Calculated properties

r2SCAN+rVV10 gives Bi2CuTiS5 (space group Cmc21) a zz component of the Cu electric-field-gradient tensor in its principal axis system of 4.83 ×10²¹ V/m², a copper electric field gradient (EFG) asymmetry parameter of 0.27, a magnitude of CQ(Cu) of 25.7 MHz, a maximum copper nuclear quadrupole resonance (NQR) frequency of 13.0 MHz, a zz component of the Ti electric-field-gradient tensor in its principal axis system of -1.49 ×10²¹ V/m² and a titanium electric field gradient (EFG) asymmetry parameter of 0.44.

DFT-r2SCAN gives tetragonal Sr2Pd3ZnSb4 (space group P-4m2) a zz component of the Sr electric-field-gradient tensor in its principal axis system of 2.10 ×10²¹ V/m², a strontium electric field gradient (EFG) asymmetry parameter of 0.60, a magnitude of CQ(Sr) of 15.5 MHz, a maximum strontium nuclear quadrupole resonance (NQR) frequency of 2.50 MHz, a zz component of the Zn electric-field-gradient tensor in its principal axis system of -1.19 ×10²¹ V/m² and a zinc electric field gradient (EFG) asymmetry parameter of 0.00.

DFT-r2SCAN gives hexagonal ScMgSn (space group P6_3/mmc) a zz component of the Sc electric-field-gradient tensor in its principal axis system of -2.77 ×10²¹ V/m², a scandium electric field gradient (EFG) asymmetry parameter of 0.00, a magnitude of CQ(Sc) of 14.7 MHz, a maximum scandium nuclear quadrupole resonance (NQR) frequency of 3.16 MHz, a zz component of the Mg electric-field-gradient tensor in its principal axis system of 1.22 ×10²¹ V/m² and a magnesium electric field gradient (EFG) asymmetry parameter of 0.00.

r2SCAN+rVV10 predicts that monoclinic C6Te2F12 (space group P2_1/c) has a zz component of the Te electric-field-gradient tensor in its principal axis system of -122 ×10²¹ V/m² and a tellurium electric field gradient (EFG) asymmetry parameter of 0.35.

r2SCAN+rVV10 gives C6H4BrNO2Pb (space group C2/c) a zz component of the N electric-field-gradient tensor in its principal axis system of -6.31 ×10²¹ V/m², a nitrogen electric field gradient (EFG) asymmetry parameter of 0.21, a magnitude of CQ(N) of 3.12 MHz, a maximum nitrogen nuclear quadrupole resonance (NQR) frequency of 2.50 MHz, a zz component of the Pb electric-field-gradient tensor in its principal axis system of -11.4 ×10²¹ V/m² and a lead electric field gradient (EFG) asymmetry parameter of 0.63.

DFT-r2SCAN predicts that orthorhombic calcium peroxide (CaO2) (space group Pna2_1) has a zz component of the Ca electric-field-gradient tensor in its principal axis system of 1.07 ×10²¹ V/m², a calcium electric field gradient (EFG) asymmetry parameter of 0.46, a magnitude of CQ(Ca) of 1.06 MHz and a maximum calcium nuclear quadrupole resonance (NQR) frequency of 0.222 MHz.

DFT-r2SCAN gives TlBa2LaO5 (space group Cmc21) a zz component of the Tl electric-field-gradient tensor in its principal axis system of -13.6 ×10²¹ V/m², a thallium electric field gradient (EFG) asymmetry parameter of 0.95, a zz component of the La electric-field-gradient tensor in its principal axis system of -16.0 ×10²¹ V/m², a lanthanum electric field gradient (EFG) asymmetry parameter of 0.66, a magnitude of CQ(La) of 79.5 MHz and a maximum lanthanum nuclear quadrupole resonance (NQR) frequency of 16.2 MHz.

DFT-r2SCAN predicts that Hf2NbAg (space group P4/mmm) has a zz component of the Hf electric-field-gradient tensor in its principal axis system of 8.57 ×10²¹ V/m², a hafnium electric field gradient (EFG) asymmetry parameter of 0.00, a magnitude of CQ(Hf) of 699 MHz, a maximum hafnium nuclear quadrupole resonance (NQR) frequency of 150 MHz, a zz component of the Nb electric-field-gradient tensor in its principal axis system of 10.7 ×10²¹ V/m² and a niobium electric field gradient (EFG) asymmetry parameter of 0.00.